Calculated properties

tetragonal YAlSi (I41md, tetragonal), neutral Ar(i), 30-atom cell, from the pure elements by DFT (PBEsol) => formation enthalpy 5.81 eV
hexagonal HfWRuC (P-6m2, hexagonal), neutral V(C), 32-atom cell, from the pure elements by HSE06 hybrid DFT (remark: doubtful: it includes the strain energy of another functional's geometry) => formation enthalpy 2.02 eV
TiCrIr6 (P4/mmm), neutral Cr-on-Ti antisite, 32-atom cell, from the pure elements by PET-OMat-S (machine-learned potential) => formation enthalpy 2.14 eV
trigonal ZrMoSeTe3 (P3m1, trigonal), neutral Zr(Mo), 24-atom cell, from the pure elements by r2SCAN+rVV10 => formation enthalpy -1.31 eV
hexagonal HfTiN2 (P63/mmc, hexagonal), neutral Hf(Ti), 32-atom cell, from the pure elements by PET-OMat-S (machine-learned potential) => formation enthalpy -0.18 eV
triclinic SrMg9Pd3 (P-1, triclinic), neutral V(Pd) (next to 10 Mg), 26-atom cell, from the pure elements by r2SCAN meta-GGA (remark: doubtful: it includes the strain energy of another functional's geometry) => formation enthalpy 2.45 eV
tetragonal Hf2RuZn (P4/mmm, tetragonal), neutral Zn(Ru), 32-atom cell, from the pure elements by r2SCAN meta-GGA => formation enthalpy 1.22 eV
tetragonal FePtCu2 (I-4m2, tetragonal), neutral Fe(Cu) (site 1 of 2), 32-atom cell, from the pure elements by r2SCAN+rVV10 (remark: doubtful: it includes the strain energy of another functional's geometry) => formation enthalpy 0.18 eV
monoclinic GaAl5N4P2 (Cm, monoclinic), neutral Al(P) (site 2 of 2), 24-atom cell, from the pure elements by revTPSS (remark: doubtful: it includes the strain energy of another functional's geometry) => formation enthalpy 4.02 eV
cubic Fe3Ni20B6 (Fm-3m, cubic), neutral V(Ni) (3-fold site), 29-atom cell, from the pure elements by r2SCAN meta-GGA => formation enthalpy 1.82 eV
monoclinic K2MoO3S (C2/m, monoclinic), neutral Mo(i), 28-atom cell, from the pure elements by WC (remark: doubtful: it includes the strain energy of another functional's geometry) => formation enthalpy 3.39 eV
Y2MnNiO6 (C2/m), neutral Y vacancy, 40-atom cell, from the pure elements by DFT (PBEsol) => formation enthalpy 9.00 eV
CaCo3B2 (P6/mmm), neutral Co vacancy, 36-atom cell, from the pure elements by DFT (PBEsol) => formation enthalpy 2.30 eV
MgBeSe2 (Cm), neutral Se vacancy (next to 2 Be), 48-atom cell, from the pure elements by SG4 => formation enthalpy 3.77 eV
orthorhombic VB (Pnma, orthorhombic), neutral Vac(B), 32-atom cell, V-rich by r2SCAN meta-GGA => formation enthalpy 1.55 eV
rhombohedral Hf4O (R-3, rhombohedral), neutral V(O) (site 2 of 2), 30-atom cell, O-rich by BEEF-vdW (remark: doubtful: it includes the strain energy of another functional's geometry) => formation enthalpy 5.47 eV
Nb2Zn3Ga (R-3m), neutral Zn vacancy, 24-atom cell, from the pure elements by rMS-RPBEl (remark: doubtful: it includes the strain energy of another functional's geometry) => formation enthalpy 1.69 eV
tetragonal Y4SnBi2 (I-42d, tetragonal), neutral Y(i), 28-atom cell, from the pure elements by HSE06 hybrid DFT (remark: doubtful: it includes the strain energy of another functional's geometry) => formation enthalpy 3.24 eV
tetragonal Co4Cu (I4/mmm, tetragonal), neutral V(Cu), 25-atom cell, Cu-rich by HSE06 hybrid DFT (remark: doubtful: it includes the strain energy of another functional's geometry) => formation enthalpy 0.31 eV
cubic HfIr2Zn (Fm-3m, cubic), neutral V(Hf), 32-atom cell, from the pure elements by r2SCAN+SOC => formation enthalpy 5.40 eV
Mg2CdZn2O5 (R-3m), neutral Cd-on-Mg antisite, 40-atom cell, from the pure elements by r2SCAN+D3(BJ) => formation enthalpy 4.15 eV
tetragonal VNbMo2O10 (P4mm, tetragonal), neutral Nb(i), 28-atom cell, from the pure elements by DFT (PBEsol) (remark: doubtful) => formation enthalpy -0.85 eV
orthorhombic La2Rh3PtP4 (C222, orthorhombic), neutral V(La), 30-atom cell, from the pure elements by r2SCAN+SOC (remark: doubtful: it includes the strain energy of another functional's geometry) => formation enthalpy 5.14 eV
Sc2NiAl8 (P4/mmm), neutral Ni interstitial, 44-atom cell, from the pure elements by r2SCAN meta-GGA => formation enthalpy -0.30 eV